According to r2SCAN, SrBi2O6 (#162) has an isochoric specific heat at 298 K of 0.299 J/(g K). At the r2SCAN+rVV10 level, Ba2Sr2Bi2O (#139) shows an isochoric specific heat at 298 K of 0.191 J/(g K). According to r2SCAN, PbZnF6 (#148) has an isochoric specific heat at 298 K of 0.446 J/(g K). According to r2SCAN, Ba3Ge2B6O16 (P-1) has an isochoric specific heat at 298 K of 0.467 J/(g K).